Calculated properties

formula; system; method; remark; result
hydroxylated bixbyite In2O3(111), with 3.4 bridging OH per nm²; "C atom (in C6H6N; bonded to H and 2 C; one of 5 alike) of the adsorbed product of the step OH* + aniline → NHPh* + H2O, coverage 0.56 per nm²"; HSE06 ΔSCF on r²SCAN+rVV10 geometries; "not checked against measurements; the product may have lower forms"; core-level C 1s binding-energy shift (relative to C bonded to H and 2 C in gaseous aniline, C-C 1.39 to 1.40 Å) -1.32 eV
hydroxylated (-111) surface of monoclinic HfO2 with 2.3 terminal and 2.3 bridging OH groups per nm²; "C atom (in C8H20N2OTa; bonded to N and 3 C) of the adsorbed product of the step O-Ta(NtBu)(NEt2)2* + H2O → O-Ta(NtBu)(NEt2)(OH)* + HNEt2 (earlier: Ta(NtBu)(NEt2)3 binds at O-H and loses NEt2 as HNEt2), coverage = 0.76/nm2"; PBEsol ΔSCF on r²SCAN+rVV10 geometries; "not checked against measurements; the product may have lower forms"; core-level C 1s binding-energy shift (relative to C bonded to N and 3 C in gaseous Ta(NtBu)(NEt2)3) -0.22 eV